We ran PET-OMat-S (machine-learned potential) on MnFe2Al3 (P4/mmm) and found that its volume is 12.2 Å³/atom.
When the cadmium zinc indium oxide CdZn₂In₂O₆ (R3m, No. 160) (at 5 GPa) is calculated with r2SCAN+rVV10, the volume is 12.9 Å³/atom.
When CrB-type YSi (Cmcm) (+1.5% biaxial strain in the (100) plane) is calculated with HSE06, the volume is 22.0 Å³/atom.
We ran N12 on Ge₂Sn₄Se₅Te (P3m1, No. 156) (-0.5% biaxial strain in the (11-20) plane) and found that its volume is 26.3 Å³/atom.